gaseous Al(dmap)3 (dmap: 1-dimethylamino-2-propoxo) was studied in PBE0-D3(BJ), where its shortest Al-O distance (centre to ligand) equals 1.735 Å, its longest Al-O distance (centre to ligand) equals 1.770 Å, its shortest Al-N distance (centre to ligand) equals 2.110 Å, its longest Al-N distance (centre to ligand) equals 4.043 Å, its intrinsic atomic orbital charge on the central Al equals 1.24 e and its Bader charge on the central Al equals 2.54 e.